DFT results

r2SCAN+rVV10 run on C18H30CoN8O10 (P-1) finished: average Bader charge of Co = 1.43 e, average Bader charge of C = 0.60 e, average Bader charge of O = -1.28 e, average Bader charge of N = -1.08 e, average Bader charge of H = 0.31 e
r2SCAN+rVV10 run on rhombohedral Ce3InK4Se8 (R-3m) finished: average Bader charge of K = 0.80 e, average Bader charge of Ce = 1.82 e, average Bader charge of In = 1.22 e, average Bader charge of Se = -1.23 e
r2SCAN+U run on quadruple perovskite DyCu3Fe4O12 (Im-3) finished: average Bader charge of Dy = 2.22 e, average Bader charge of Cu = 1.27 e, average Bader charge of Fe = 1.93 e, average Bader charge of O = -1.15 e
r2SCAN+rVV10 run on trigonal CaPaS6U (P-31c) finished: average Bader charge of Ca = 1.59 e, average Bader charge of Pa = 2.37 e, average Bader charge of U = 2.20 e, average Bader charge of S = -1.03 e
r2SCAN meta-GGA run on orthorhombic B10Ca2Ru (Pbam) finished: average Bader charge of Ca = 1.51 e, average Bader charge of Ru = -0.13 e, average Bader charge of B = -0.29 e
r2SCAN+U+rVV10 run on tetragonal Cu2I4Mn (P-42m) finished: average Bader charge of Cu = 0.38 e, average Bader charge of Mn = 1.15 e, average Bader charge of I = -0.48 e
r2SCAN meta-GGA run on orthorhombic Ga3Nb12Pd (Pmmm) finished: average Bader charge of Nb = 0.35 e, average Bader charge of Pd = -1.53 e, average Bader charge of Ga = -0.90 e
r2SCAN meta-GGA run on monoclinic As3C3Nb4Zr2 (C2/c) finished: average Bader charge of Zr = 1.77 e, average Bader charge of Nb = 1.49 e, average Bader charge of C = -1.95 e, average Bader charge of As = -1.22 e
r2SCAN meta-GGA run on Mo4Rh5Zn (P4/mmm) finished: average Bader charge of Mo = 0.72 e, average Bader charge of Rh = -0.64 e, average Bader charge of Zn = 0.36 e
r2SCAN+rVV10 run on Y6NiBr10 (P-1) finished: average Bader charge of Y = 1.77 e, average Bader charge of Ni = -2.98 e, average Bader charge of Br = -0.76 e
r2SCAN meta-GGA run on tetragonal Cu5NiZn2 (P4/mmm) finished: average Bader charge of Ni = -0.16 e, average Bader charge of Cu = -0.07 e, average Bader charge of Zn = 0.25 e
r2SCAN meta-GGA run on orthorhombic Au6Ca3Ge4Mg (Imm2) finished: average Bader charge of Ca = 1.44 e, average Bader charge of Mg = 1.60 e, average Bader charge of Au = -0.86 e, average Bader charge of Ge = -0.19 e